DFT results

Crystal & Space group & Case & Functional & Remark & Surface energy [J/m²] \\
\hline
tetragonal LaZnRhGe2 (lanthanum zinc rhodium germanide) & I-4m2 & (100) slab, 8.3 Å film & hybrid DFT (HSE06) & doubtful: it includes the strain energy of another functional's geometry & 1.3 \\
hexagonal intermetallic YbHg2 & P6/mmm & (10-11) slab, 10.6 Å film & PET-OMat-S (machine-learned potential) & - & 0.7 \\